Within r²SCAN, T-phase Al18Mn2Mg3 is found to have a bulk elastic modulus of 82 GPa. Na2HgHF6 (space group Pnnm) was studied in r²SCAN, where its volume per atom equals 13 Å3/atom. C11H23Cl2NSi2Ti (space group P-1) was studied in HSE, where its calculated bandgap equals 3.4 eV. Rb2MgSnTe4 (space group I-42m) was studied in r2SCAN+rVV10, where its effective mass of electrons in the (001) plane equals 0.41 m_0 and its m_e*[001] equals 0.52 m_0. HfCuBa2S5 (space group Cmc21) was studied in r2SCAN+rVV10, where its occupation n_5p per Ba atom equals 6.0, its Ba 5p-band center vs. E_F (occupied states) equals -12.16 eV, its occupation n_3d per Cu atom equals 9.5, its Cu 3d-band center vs. E_F (occupied states) equals -2.30 eV, its occupation n_5d per Hf atom equals 2.6 and its occupation n_3p per S atom equals 5.0. Al2Fe (space group Cmcm) was studied in r²SCAN, where its molecular-field ordering temperature equals 550 K and its asymptotic Curie temperature equals 550 K. Within HSE, Sc2AlMoO6 (space group R3) is found to have a calculated smallest direct band-gap energy E_g,dir of 3.30 eV. CuPdCaSi2 (space group I-4m2) was studied in r²SCAN, where its occupation n_4d per Pd atom equals 9.3, its Pd 4d-band center vs. E_F (occupied states) equals -3.96 eV, its occupation n_3d per Cu atom equals 9.7, its Cu 3d-band center vs. E_F (occupied states) equals -3.49 eV, its occupation n_3p per Si atom equals 3.3 and its Si 3p-band center vs. E_F (occupied states) equals -3.26 eV. Within r2SCAN+rVV10, C4H14F5N2Sc (space group Ibam) is found to have a m*_DOS (electrons) of 15 m_0, a N_C (300 K) of 1.4e+21 cm^-3, a ΔE to next CB of 0.00 eV, an effective mass (holes) of 5.8 m_0, a m_dh* of 9.0 m_0 and a 300 K effective density of valence-band states N_V of 6.8e+20 cm^-3. Zn5Pt6Mg (space group Immm) was studied in r²SCAN, where its density of electronic states at ε_F equals 0.22 per eV per atom. MgZrTi2C (space group P4/mmm) was studied in r²SCAN, where its interband ε_2 at 0.5 eV equals 33, its interband ε_2 at 0.75 eV equals 23, its interband ε_2 at 1 eV equals 28, its interband ε_2 at 1.25 eV equals 23, its interband ε_2 at 1.5 eV equals 22 and its interband ε_2 at 2 eV equals 20. AlYBa2S5 (space group Cmc21) was studied in r2SCAN+rVV10, where its ⟨V_Bader⟩(Ba) equals 25.9 Å^3, its ⟨V_Bader⟩(Y) equals 14.5 Å^3, its ⟨V_Bader⟩(Al) equals 5.5 Å^3 and its ⟨V_Bader⟩(S) equals 32.4 Å^3.